Calculated properties

r2SCAN meta-GGA run on rock-salt YS finished: energy of formation = -2.31 eV per atom
AM05 run on MgAg2TiS4 (I-4, no. 82) finished: energy of formation = -0.77 eV per atom
rSCAN run on Zr2CoNi3Ge3 (Amm2, no. 38) (remark: doubtful: it includes the strain energy of another functional's geometry) finished: energy of formation = -0.57 eV per atom
MACE-MPA-0 (machine-learned potential) run on Ca2Pd2Ge (C2/c, no. 15) finished: energy of formation = -0.78 eV per atom